| Compound | Symmetry | Functional | Incompressibility [GPa] |
|---|---|---|---|
| orthorhombic Sc6ZrAl | No. 65 | DFT (r2SCAN) | 62 |